Formula	Space group	Functional	Formation energy [eV/atom]
Cr7Zn6Ge2	Fd-3m	GGA-PBE	0.19